Task: estimate the HSE06 result for interstitial Rh in monoclinic HfO2 (P21/c) (net spin 1 μB at charge +4 and 0 μB at charge +3) (remark: an unsure charge correction).
Answer: offset ΔQ of the potential energy curve minima for charge states +4 and +3 1.79 amu^½ Å and peak atomic displacement for the +4/+3 charge-state pair 0.07 Å